Calculated properties

compound, case, method, "d_Al-Ge (new bond, final state) [Å]", "d_Cl-Ge (new bond, final state) [Å]"
"bare Ge(100), with buckled dimers (p(2×2))", "reaction AlCl3 → AlCl2* + Cl* (dissociative adsorption), 1.28 nm² cell", r2SCAN+rVV10, 2.40, 2.19